First-principles data

compound; symmetry; case; functional; remark; formation energy [eV]
Ba2SrAg6; P-31m; neutral C(i) center, 27-atom host supercell, chemical potentials taken from the elemental phases; PBEsol; -; 3.27
K4ThO4; C2/m; neutral K vacancy (5-fold site), 27-atom cell, from the pure elements; r2SCAN+rVV10; -; 3.15
MoSn2; I4/mcm; neutral Mo(Sn) center, Mo-rich limit, 24-atom supercell; PBEsol; -; 2.16
Mg2Cd3S5; Imm2; neutral V(S) center (next to 3 Cd and 1 Mg), 30-atom host supercell, chemical potentials taken from the elemental phases; HSE06; doubtful: it includes the strain energy of another functional's geometry; 3.12